rhombohedral AlLaO3 in #167, v_Al–H_i pair, global-minimum configuration found for each charge state; r2SCAN meta-GGA (remark: rough, as the host's stress is far from linear; not checked against measurements); lowest diagonal component of the elastic dipole tensor in its principal axes, for charge state -2 and a Fermi level at the valence band edge (positive if it swells the crystal): 5.3 eV; middle principal elastic dipole moment at charge -2, Fermi level at VBM (sign convention: positive expands the crystal): 10.3 eV; highest elastic dipole principal value for the defect with charge -2, Fermi level at the top of the valence band (expansion positive): 10.5 eV
one excess La atom in hydrogenated a-Si with 10% H, charge +3, Fermi level at the gap centre, ⟨lowest-energy site⟩ averaged over the simulation cells; HSE06 on r2SCAN geometries (remark: not checked against measurements; a learned potential made the glass; the glass settled further in some cells); E_sol vs. isolated La atom: -4.73 eV
bare RuAl(110), Si atom (in SiH; bonded to H, and to 2 Ru of the surface; one of 2 alike) of reacted Si2H6 (split into 2 × SiH (on Ru) and 4 × H (on Ru)), coverage 1.00 per nm²; PBEsol ΔSCF on r2SCAN+rVV10 geometries (remark: not checked against measurements; other products may be lower); Si 2p3/2 CLS (reference: Si bonded to 3 H and Si in Si2H6 gas, adsorbate-free surface WF added): -2.52 eV
a single Pt adatom on bare GaN(10-10), unreacted with the surface; r2SCAN+rVV10 (remark: this method missed its lab check); atomic binding energy to the surface, referenced to the atom in vacuum (positive if bound): 4.08 eV
ferroelectric NbLiO3, Sb_Nb defect; r2SCAN meta-GGA (remark: this charge state isn't settled); QTAIM charge of the Sb atom with the defect in the +4 charge state: 3.01 e; QTAIM charge of the Sb atom with the defect in the +3 charge state: 3.04 e; QTAIM charge of the Sb atom with the defect in the 0 charge state: 3.12 e; QTAIM charge of the Sb atom with the defect in the -2 charge state: 2.22 e
a shorted capacitor of polar (Pca21) Hf0.5Zr0.5O2 (001) between NbN(001) electrodes, 8 cation planes thick, ordered alloy, rock-salt NbN strained to fit the film, abrupt single-domain model, polarization counted from cubic fluorite; r2SCAN+rVV10 (remark: not checked against measurements); min. principal electrode strain for lattice matching to the film (tensile > 0): 2.3 %; max. principal electrode strain for lattice matching to the film (tensile > 0): 6.6 %
bare W(110), C atom (bonded to 3 F and C; C-F 1.34 to 1.35 Å, C-C 1.51 Å) of intact adsorbed hexafluoroacetylacetone (enol), coverage 0.88 per nm²; r2SCAN on r2SCAN+rVV10 geometries; atoms-in-molecules (AIM) charge on C in the ground state: 1.81 e; C Bader charge (core-hole state, incl. hole charge): 0.82 e; adsorbate's uptake of Bader electrons in response to core ionisation (overstates the charge transfer): 0.62
amorphous phase of In-Ga-Zn-O with 3:1:1 cation stoichiometry, Zn atom (bonded to 4 O at 1.95 to 2.07 Å), pristine, quenched model 3; r2SCAN with semicore states (remark: such values missed their lab check; a learned potential made the glass); ⁶⁷Zn quadrupole coupling C_Q (eQV_zz/h): 17.5 MHz
gas-phase dissociation GeMeCl3 → GeCl3 + CH3; ωB97M-V//ωB97X-D3(BJ) (remark: not checked against measurements); energy required to break the bond at T = 0 K: 3.35 eV
diamond-cubic Ge in Fd-3m, Ag on Ge's site, net spin 0 μB at charge +1 and 1 μB at charge 0; HSE06 hybrid DFT (remark: the spin is unsure); ΔQ (+1/0): 2.03 amu^½ Å; largest shift in atomic position between the relaxed +1 and 0 charge states: 0.07 Å
Si–Cl scission by aqueous HF2⁻ in Si(OSiH3)(OH)2-Cl (cluster model for residual chlorine in SiO2), 3 extra explicit H2O, [etchant] = 1 M, associative pathway; ωB97M-V/SMD//B3LYP-D4 (remark: this method missed its lab check); ΔG_RC relative to isolated reactants (T = 25 °C): 3.7 kJ/mol; ΔG of TS1 for Si-F bond formation at 25 °C with respect to the separate reactants: 25.5 kJ/mol; free energy of the adduct intermediate relative to the isolated reactants at 25 °C: -3.1 kJ/mol; free energy of the second transition state (Si–Cl bond breaking) relative to the isolated reactants at 25 °C: 0.7 kJ/mol; Gibbs free energy change from the separated reactants to the product complex at 25 °C: -52.9 kJ/mol
S-segregated Mo(110)/TiN(001) coincidence interface, one solute atom per 0.84 nm², with TiN strained -1.9% and -4.1% to fit a 12:10 surface-cell match at 26.2° rotation; RPBE (remark: the same calculation in r2SCAN missed its lab check; an idealized interface, with no sites tried inside the TiN; the fracture surfaces are metastable); Rice-Wang ΔW_sep per solute, solute retained on the cleaved Mo surface (< 0 embrittling): -1.61 eV